Computed values

| formula | system | theory | remark | Zn 2p ΔBE due to the defect (initial state, single atom, r = 4.8 Å from the defect centre) [eV] |
|---|---|---|---|---|
| amorphous HfO2 on an amorphous InGa3Zn2O8 substrate | O vacancy with added 2 F (charge 0; 1.4 Å into the amorphous HfO2 from the interface; nearest its centre are F at 0.8 Å, F at 1.6 Å and Hf at 1.9 Å) in a stack | PBEsol on HSE06 geometries | atoms' shifts narrowly missed their lab check; one small model of the interface; includes a wider rearrangement of the stack | 0.08 |